DFT results

## Si(100)-(2×1), with one H on each dimer atom, etch step H2O2(g) → OH (on the site's neighbour Si) + OH (on the site's own Si), with the surface's Si-Si parted (the first reaction of H2O2 near the Si-O back bond of (*O)2(*SiH)SiH; O inserted in two of its back bonds), 1.18 nm² cell
HSE06-D3(BJ)//r2SCAN+rVV10 with a ωB97M-V cluster correction results
remark: not checked against measurements
adsorption energy before reaction (negative if bound): -0.28 eV
reaction energy (from the separated reactants to the product): -6.11 eV

## clean InP(110) surface, reaction CBr4(g) → CBr3* + Br* (dissociative adsorption; CBr3 goes to the P atom and Br to the In atom) at two top atoms that surface each other across a trough (bare In and bare P), surface supercell of 1.47 nm²
HSE06-D3(BJ)//r2SCAN+rVV10 results
remark: not checked against measurements
adsorption energy before reaction (negative if bound): -0.86 eV
reaction energy (from the separated reactants to the product, at the best site found): -2.36 eV

## α-quartz SiO₂(0001) with 9.7 OH per nm², all in geminal Si(OH)2 pairs, etch step (*O)SiF3 + HF(g) → *OH + SiF4(g) (HF breaking the last Si-O back bond, with a neighbouring group of the surface as the proton's relay; once the site has reacted with 1 HF), cell area 1.44 nm²
ωB97M-V//r2SCAN+rVV10 with a CCSD(T) cluster correction results
remark: not checked against measurements
adsorption energy before reaction (negative if bound): -0.48 eV
reaction energy (from the separated reactants to the separated products): -0.23 eV
reaction energy (from the separated reactants to the adsorbed products, before desorption): -0.62 eV
desorption energy of the gaseous product: 0.39 eV

## β-Si₃N₄ (0001) surface with NH₂ and NH densities of 6.0 and 6.0 nm⁻², respectively, reaction N-H* + Si2Cl6 → N-SiCl3* + SiHCl3 (first ligand exchange; SiCl3 = trichlorosilyl), surface supercell of 1.50 nm²
r2SCAN+rVV10 results
remark: not checked against measurements; other bonds change too
adsorption energy before reaction (negative if bound): -0.88 eV

## amorphous HfO2 with 6.7 OH per nm², etch step HCl(g) → Cl (on 1 Hf) + H (on 1 O) (HCl splitting its H-Cl bond, starting over Hf and O), 1.19 nm² cell
rev-vdW-DF2//r2SCAN+rVV10 results
remark: not checked against measurements; one patch of a glass that a learned potential made
adsorption energy before reaction (negative if bound): -0.39 eV
reaction energy (from the separated reactants to the product): -0.97 eV

## otherwise bare β2(2×4)-reconstructed GaAs(001) surface, reaction H2(g) + Cl* → H* + HCl(g) (exchange with a surface group; the molecule's H atom bonds to the surface group's Cl atom, and the rest of the molecule stays on the surface) at a surface Ga atom at the trench's edge, H* on an As next to the site, 2.55 nm² cell
r2SCAN+rVV10 results
remark: not checked against measurements
adsorption energy before reaction (negative if bound): -0.11 eV
reaction energy (from the separated reactants to the separated products): 1.13 eV
reaction energy (from the separated reactants to the adsorbed products, before desorption): 0.56 eV
desorption energy of the gaseous product: 0.56 eV

## bare (101̄0) face of hexagonal wurtzite ZnO, ligand transfer O* + MoF6 → O-MoF5* + F*, which hands F to a top Zn atom (originally bonded to 3 O), cell area 1.34 nm²
RPBE//r2SCAN+rVV10 results
remark: not checked against measurements
adsorption energy before reaction (negative if bound): -0.65 eV
reaction energy (from the separated reactants to the product): -0.80 eV

## hydroxylated β-Ga2O3(010), with 5.8 terminal OH and 5.8 bridging OH per nm², reaction O-H* + MgCp2 → O-Mg(C5H5)* + CpH (first ligand exchange), 1.37 nm² cell
rev-vdW-DF2//r2SCAN+rVV10 results
remark: not checked against measurements
adsorption energy before reaction (negative if bound): -1.42 eV
reaction energy (from the separated reactants to the separated products): -1.24 eV
reaction energy (from the separated reactants to the separated products, at the best site found): -1.80 eV
reaction energy (from the separated reactants to the adsorbed products, before desorption): -1.84 eV
desorption energy of the gaseous product: 0.59 eV